DFT results

With r²SCAN, we obtain for an O atom (bonded to 2 In and 2 Ga; to 2 In and 1 Ga without the defect; 3.32 Å from the defect) at an O vacancy holding one H (charge -1; as H on metal; the missing O was bonded to 1 In and 2 Ga; nearest metals Ga at 1.6 Å, In at 1.6 Å, Ga at 2.2 Å, In at 3.1 Å and Ga at 3.6 Å) in non-crystalline InGaZnO4 formed by cooling at 3 kelvin per picosecond (remark: such values missed their lab check; a learned potential made the glass; metals trap two of the electrons, and in HSE06 such forms are almost never as stable as charge +1) a ¹⁷O NMR quadrupolar coupling parameter C_Q of -2.80 MHz and a quadrupole asymmetry parameter η of 0.43.